Computed values

Crystal, Space group, Method, Magnetization M [μ_B/atom]
VGaTe4, "P2/m, no. 10", r2SCAN+D3(BJ), 0.0